First-principles data

According to r²SCAN+rVV10, a surface Mo atom (bonded to 2 O and 10 Mo, and to C of the adsorbate; 1.1 Å below the adsorbate-free surface's top heavy atom) beside intact adsorbed RuCpEt(CO)2 on Mo(110)-(2×1) with 0.5 ML of O in threefold hollow sites (adsorbed at a surface density of 0.89 × 10¹⁴ per cm²) has a bond length Mo-O of 2.06 Å, a shortest bond length Mo-Mo of 2.58 Å, a longest bond length Mo-Mo of 3.27 Å and a bond length Mo-C (to the adsorbate) of 2.52 Å.